Crystal & Functional & Remark & Result \\
\hline
one H atom on free-standing monolayer 1H-WS2 with one S vacancy in the upper face & RPBE-D3(0) on r²SCAN+rVV10 geometries & r2SCAN+rVV10 missed the one such barrier measured; partly strain, at r2SCAN+rVV10's lattice constant & barrier to pass through the sheet from where it lands (from above) 2.22 eV; barrier to pass through the sheet from where it lands (from below) 0.66 eV; energy relative to the free atom (at the transition state for passing through) -0.16 eV; energy relative to ½ H2 (at the transition state for passing through) 2.13 eV \\
one Pb atom on free-standing monolayer h-BN with a single B vacancy whose 3 rim atoms are replaced by O & r²SCAN+rVV10 & not checked against measurements; assumes that the spin changes freely & barrier to pass through the sheet from where it lands 5.98 eV \\
one Li atom on suspended single-layer 1T-HfSe$_{2}$ with a closest-spaced pair of V_Se, one per face & rev-vdW-DF2 on r²SCAN+rVV10 geometries & not checked against measurements; the empty opening is metastable & barrier to pass through the sheet from where it lands 0.96 eV \\
one Fe atom on suspended single-layer 1T-PtSe$_{2}$ with a closest-spaced pair of V_Se, one per face & RPBE on r²SCAN+rVV10 geometries & not checked against measurements; leaving the opening costs more & barrier to pass through the sheet from where it lands 0.55 eV \\
Hf adatom on free-standing graphene with a divacancy having 4 edge C atoms substituted by N & HSE06+rVV10 on r²SCAN+rVV10 geometries & not checked against measurements; leaving the opening costs more & barrier to pass through the sheet from where it lands 1.37 eV \\
single Co adatom on free-standing pristine monolayer 1H-WSe$_{2}$ under 6% biaxial tensile strain & rev-vdW-DF2 on r²SCAN+rVV10 geometries & not checked against measurements; may not be converged; a trap on the path costs more to leave; assumes that the spin changes freely; this method shows no barrier at that structure & barrier to pass through the sheet from where it lands -0.20 eV \\
Au adatom on free-standing single-layer 1H-MoS$_{2}$ with a 21.8° tilt boundary of 5- and 7-fold rings containing Mo-Mo bonds & r²SCAN+rVV10 & not checked against measurements & barrier to pass through the sheet from where it lands 2.06 eV \\
one S atom on freestanding O-doped porous graphene (one C₆ ring removed, O substituting for the 6 rim atoms) & HSE06-D3(BJ) on r²SCAN+rVV10 geometries & r2SCAN+rVV10 missed the one such barrier measured; assumes that the spin changes freely; partly strain, at r2SCAN+rVV10's lattice constant & barrier to pass through the sheet from where it lands 1.90 eV \\
one K atom on free-standing graphene with a V$_{1}$ defect (single C vacancy) & r²SCAN+rVV10 & not checked against measurements & barrier to pass through the sheet from where it lands 8.77 eV \\
one Ta adatom on free-standing monolayer h-BN with a four-atom hole (one N and its three neighbours) whose 6 rim atoms each carry one H & RPBE on r²SCAN+rVV10 geometries & not checked against measurements & barrier to pass through the sheet from where it lands 0.77 eV \\
single Li atom on freestanding pristine graphene & HSE06+rVV10 on r²SCAN+rVV10 geometries & not checked against measurements & barrier to pass through the sheet from where it lands 7.54 eV \\
Mg (single atom) / free-standing pristine 1L 1T-PtSe$_{2}$ & HSE06+rVV10 on r²SCAN+rVV10 geometries & not checked against measurements; may not be converged; a trap on the path costs more to leave & barrier to pass through the sheet from where it lands 1.01 eV \\
one Cs atom on free-standing monolayer 1H-WS2 with two neighbouring empty S columns & r²SCAN+rVV10 & not checked against measurements & barrier to pass through the sheet from where it lands 7.09 eV \\
one chlorine atom on suspended defect-free monolayer 1H-WS$_{2}$ & RPBE-D3(0) on r²SCAN+rVV10 geometries & r2SCAN+rVV10 missed the one such barrier measured; the atom probably desorbs more easily than it passes; partly strain, at r2SCAN+rVV10's lattice constant & barrier to pass through the sheet from where it lands 8.82 eV \\
one Al atom on free-standing monolayer 1H-WS2 with two neighbouring empty S columns & RPBE on r²SCAN+rVV10 geometries & not checked against measurements; leaving the opening costs more & barrier to pass through the sheet from where it lands 1.32 eV \\
one Na atom on free-standing graphene with a V$_{1}$ defect (single C vacancy) & RPBE on r²SCAN+rVV10 geometries & not checked against measurements & barrier to pass through the sheet from where it lands 5.79 eV \\
one Sn atom on free-standing monolayer 1H-WSe2 with a vacancy of one W and three of its Se neighbours (cut from the upper face) & rev-vdW-DF2 on r²SCAN+rVV10 geometries & not checked against measurements; assumes that the spin changes freely; leaving the opening costs more & barrier to pass through the sheet from where it lands (from above) 0.57 eV; barrier to pass through the sheet from where it lands (from below) 0.69 eV \\
one Au atom on suspended single-layer 1T-SnS$_{2}$ with a closest-spaced pair of V_S, one per face & rev-vdW-DF2 on r²SCAN+rVV10 geometries & not checked against measurements; leaving the opening costs more & barrier to pass through the sheet from where it lands 1.00 eV \\
one Mg atom on suspended single-layer 1T-ZrS$_{2}$ with a closest-spaced pair of V_S, one per face & r²SCAN+rVV10 & not checked against measurements; the empty opening is metastable & barrier to pass through the sheet from where it lands 1.58 eV \\
Ag on free-standing pristine 1L h-BN under +2% biaxial strain (tensile) & rev-vdW-DF2 on r²SCAN+rVV10 geometries & not checked against measurements & barrier to pass through the sheet from where it lands 8.57 eV \\
single Mn atom on freestanding monolayer 1H-WSe$_{2}$ with one W and its six coordinating Se atoms removed & r²SCAN+rVV10 & not checked against measurements; the empty opening is metastable; the atom falls into the opening, which then holds it; leaving the opening costs more & barrier to pass through the sheet from where it lands 0.00 eV \\
one Ca atom on free-standing pristine monolayer 1T-SnS2 & rev-vdW-DF2 on r²SCAN+rVV10 geometries & not checked against measurements; a trap on the path costs more to leave & barrier to pass through the sheet from where it lands 1.87 eV \\
single Au atom on freestanding monolayer 1H-WSe$_{2}$ with one W and three adjacent Se atoms removed from the upper face & r²SCAN+rVV10 & not checked against measurements; leaving the opening costs more & barrier to pass through the sheet from where it lands (from above) 0.23 eV; barrier to pass through the sheet from where it lands (from below) 0.10 eV; barrier to pass through the sheet from its deepest site 0.30 eV \\
one K atom on free-standing monolayer 1H-MoS2 with one S vacancy in the upper face & rev-vdW-DF2 on r²SCAN+rVV10 geometries & not checked against measurements & barrier to pass through the sheet from where it lands (from above) 9.65 eV; barrier to pass through the sheet from where it lands (from below) 9.32 eV \\
Sb adatom on free-standing bicrystalline graphene with a pentagon-heptagon tilt boundary, θ = 21.8° & RPBE on r²SCAN+rVV10 geometries & not checked against measurements; assumes that the spin changes freely & barrier to pass through the sheet from where it lands 7.55 eV \\
one nitrogen atom on suspended defect-free monolayer 1H-WS$_{2}$ & r²SCAN+rVV10 & r2SCAN+rVV10 missed the one such barrier measured; bonds of the sheet break open; a trap on the path costs more to leave; the atom probably desorbs more easily than it passes & barrier to pass through the sheet from where it lands 1.43 eV \\
Pd adatom on free-standing 1L 1H-MoS$_{2}$ with one top-face S atom exchanged for O & HSE06+rVV10 on r²SCAN+rVV10 geometries & not checked against measurements; the top is a crossing of two electronic states & barrier to pass through the sheet from where it lands (from above) 4.83 eV; barrier to pass through the sheet from where it lands (from below) 5.04 eV \\
lone cadmium atom on a free-standing one-layer 1H-TaS$_{2}$ membrane with one missing S atom in the top face & rev-vdW-DF2 & not checked against measurements & barrier to pass through the sheet from where it lands (from above) 4.10 eV; barrier to pass through the sheet from where it lands (from below) 4.10 eV \\
free-standing h-BN monolayer with one six-membered ring removed, plus one Bi adatom & r²SCAN+rVV10 & not checked against measurements; the atom falls into the opening, which then holds it; leaving the opening costs more & barrier to pass through the sheet from where it lands 0.00 eV \\
Al (single atom) / free-standing 1L h-BN with one V_B & r²SCAN+rVV10 & not checked against measurements; leaving the opening costs more & barrier to pass through the sheet from where it lands 0.33 eV \\
one Br atom on free-standing monolayer 1H-WS2 with one S vacancy in the upper face & RPBE-D3(0) on r²SCAN+rVV10 geometries & r2SCAN+rVV10 missed the one such barrier measured; bonds of the sheet break open; the atom probably desorbs more easily than it passes; partly strain, at r2SCAN+rVV10's lattice constant & barrier to pass through the sheet from where it lands (from above) 8.50 eV; barrier to pass through the sheet from where it lands (from below) 7.31 eV \\
one Mo atom on free-standing monolayer 1T-HfSe2 with one Se vacancy in the upper face & RPBE on r²SCAN+rVV10 geometries & not checked against measurements & barrier to pass through the sheet from where it lands (from above) 1.50 eV; barrier to pass through the sheet from where it lands (from below) 1.70 eV \\